| compound | symmetry | system | method | density of states within about 0.4 eV of the Fermi level [states/eV per atom] |
|---|---|---|---|---|
| CaAl3Ge | P1 | yttrium dopant on a calcium site, 1 of 5 replaced | DFT-PBEsol | 0.427 |